{"formula": "Pd in place of one Ti atom 4.5 Å below the Si-terminated C49-TiSi2(021) surface", "case": "axes a < c < b", "xc": "RPBE on rescaled rev-vdW-DF2 geometries", "remark": "the same calculation in rev-vdW-DF2 missed its lab check on pure metals; the real surface would probably be partly covered by its own adatoms", "Pd_Ti defect formation energy with chemical potentials from solid Pd and solid Ti [eV]": 2.31}
{"formula": "Sc in place of one Co atom 0.1 Å below the Co/Si-terminated CoSi(100) surface", "case": "Sc relaxes off the site", "xc": "r2SCAN+rVV10 on rescaled rev-vdW-DF2 geometries", "remark": "the same calculation in rev-vdW-DF2 missed its lab check on pure metals; the slab may have a lower magnetic state; the clean slab may be magnetic", "E_sub (Sc from Sc(s), Co to FM Co(s)) [eV]": -0.61}
{"formula": "W(100) slab with a single Ir-for-W substitution at 3.1 Å depth", "xc": "BEEF-vdW on rescaled rev-vdW-DF2 geometries", "remark": "the same calculation in rev-vdW-DF2 missed its lab check on pure metals", "Ir_W defect formation energy with chemical potentials from solid Ir and solid W [eV]": 0.95, "energy of the impurity at this site relative to the same kind of site 4.6 Å deep (negative means more stable here) [eV]": 0.43}
{"formula": "substitutional Sb atom in the top layer of Mo(111)", "xc": "RPBE on rescaled rev-vdW-DF2 geometries", "remark": "the same calculation in rev-vdW-DF2 missed its lab check on pure metals", "formation energy of substitutional Sb at the Mo site relative to SbH₃(g) − 3/2 H₂(g) and Mo(s) [eV]": -3.10, "energy of the impurity at this site relative to the same kind of site 5.2 Å deep (negative means more stable here) [eV]": -3.28}
{"formula": "substitutional Zn replacing one N atom at a depth of 2.1 Å beneath the TiN(100) surface", "xc": "BEEF-vdW on rescaled rev-vdW-DF2 geometries", "remark": "the same calculation in rev-vdW-DF2 missed its lab check on pure metals", "Zn-for-N substitution energy vs. solid Zn (Zn source) and NH₃(g) less 3/2 H₂ (N sink) [eV]": 6.11, "energy of the impurity at this site relative to the same kind of site 4.3 Å deep (negative means more stable here) [eV]": -0.10}
{"formula": "Ni/Si-terminated NiSi(010) slab with H substituted for one of its top-layer Si atoms", "case": "b < a < c setting, H off-centre in the vacancy, vacancy formation included", "xc": "RPBE on rescaled rev-vdW-DF2 geometries", "remark": "the same calculation in rev-vdW-DF2 missed its lab check on pure metals", "H-for-Si substitution energy vs. ½ H₂(g) and bulk Si [eV]": 0.52, "energy of the impurity at this site relative to the same kind of site 5.0 Å deep (negative means more stable here) [eV]": -1.02}
{"formula": "amorphous Ru₅₀Ti₅₀ with one Ru atom replaced by Au", "case": "arithmetic mean over sites", "xc": "PBEsol on r2SCAN geometries", "remark": "not checked against measurements; a learned potential made the glass", "E_sub (vs. bulk Au and bulk Ru) [eV]": 0.11}
{"formula": "In substituting for one Ti atom at a depth of 3.8 Å in Si/Ti-terminated Ti₅Si₃(0001)", "xc": "rev-vdW-DF2", "remark": "this method missed its lab check on pure metals", "formation energy of substitutional In at the Ti site relative to InH₃(g) − 3/2 H₂(g) and Ti(s) [eV]": 0.46}